tetragonal TiPd<sub>8</sub> [I4/mmm, No. 139] was studied in HSE06 (remark: doubtful: it includes the strain energy of another functional's geometry), where its formation energy per atom equals -0.44 eV atom⁻¹.
Within r2SCAN, La2YGa6 [R-3m] is found to have a formation energy per atom of -0.80 eV atom⁻¹.
In3Ga2Te3Se2 [I4/mmm] was studied in PET-OMat-S (machine-learned potential), where its formation energy per atom equals -0.30 eV atom⁻¹.
Within r2SCAN, monoclinic Sc<sub>2</sub>Zr<sub>3</sub>C<sub>4</sub> [C2/m, No. 12] is found to have a formation energy per atom of -0.91 eV atom⁻¹.
Within SevenNet-l3i5+D3(BJ) (machine-learned potential), Ca2CdSb2 [Pnma] is found to have a formation energy per atom of -0.83 eV atom⁻¹.
orthorhombic Mg<sub>3</sub>Ta<sub>2</sub>TiOs<sub>6</sub> [Cmmm, No. 65] was studied in MS0, where its formation energy per atom equals -0.12 eV atom⁻¹.
Within optB88-vdW, HfTiZr2Se2Te6 [P1] (remark: doubtful: it includes the strain energy of another functional's geometry) is found to have a formation energy per atom of -1.06 eV atom⁻¹.
Within r2SCAN, monoclinic HfPt<sub>4</sub>S<sub>2</sub>Se<sub>8</sub> [Cm, No. 8] (remark: doubtful: it includes the strain energy of another functional's geometry) is found to have a formation energy per atom of -0.65 eV atom⁻¹.
β-FeSi<sub>2</sub> was studied in vdW-DF2 (remark: doubtful: it includes the strain energy of another functional's geometry), where its formation energy per atom equals 0.04 eV atom⁻¹. In the lab, it shows a formation enthalpy of -19.4 kcal/mol (β-lebeauite, 298 K).
monoclinic VTeI [P2<sub>1</sub>/m, No. 11] was studied in rev-vdW-DF2, where its formation energy per atom equals -0.53 eV atom⁻¹.
Within PBEsol, monoclinic AgCu [P2<sub>1</sub>/m, No. 11] is found to have a formation energy per atom of 0.08 eV atom⁻¹.
Within PET-OMAD-S+D3(BJ) (machine-learned potential), orthorhombic RhAsTe [Pca2<sub>1</sub>, No. 29] is found to have a formation energy per atom of -0.52 eV atom⁻¹.